Computed values

According to DFT-HSE06, the (101) surface of NbV4Mn5 (P4/mmm) (5.6 Å film) has a work function of 3.91 eV. According to vdW-DF-C09, the (10-11) face of FeRh<sub>4</sub>Si<sub>2</sub> (R-3m) (slab thickness = 10.4 Å) has a work function of 4.43 eV. According to PET-OMat-S+D3(BJ) (machine-learned potential), neutral Se<sub>i</sub> in La<sub>2</sub>SeF<sub>2</sub>Cl<sub>2</sub> (R-3m) (28-atom supercell, referenced to the pure elements) has a formation enthalpy of 1.91 eV. At the r2SCAN+rVV10 level, Lu<sub>Mn</sub> in CrB-type manganese monoboride (with 12.5% lutetium) shows a DOS within ~0.4 eV of E<sub>F</sub> of 0.406 states/eV per atom, an electron spin polarization in an energy window around E<sub>F</sub> of 5.39 %, a total magnetic moment per cell of 14.42 Bohr magnetons and a maximum spin magnetic moment on a single atom of 2.431 Bohr magnetons. At the vdW-DF3-opt2 level, a (100)-cut slab of BaPdGe<sub>3</sub> (thickness t ≈ 9 Å) shows a calculated energy band gap of 0.00 eV. According to r2SCAN+D3(BJ), MoWS<sub>2</sub>Se<sub>2</sub> (P2/m) has a directionally averaged hole effective mass (harmonic mean) of 0.807 m_e, a median energy of optical transitions of 4.197 eV and an enthalpy of mixing ΔH<sub>mix</sub> from the Pnnm end members WSSe and MoSSe of -2.254 meV/atom. According to HSE06+D3(BJ), a neutral S vacancy (site 7 of 10) in ZrTi2Sn2S10 (P3m1) (45-atom cell) has a calculated largest eigenvalue gap in the neighborhood of the Fermi level of 0.880 eV and a calculated highest occupied to lowest unoccupied eigenvalue gap of 0.880 eV. At the DFT-r2SCAN level, the (010) face of TcP<sub>3</sub> (Pnma) (slab thickness = 4.6 Å) shows an ionization potential (IP) of 4.36 eV.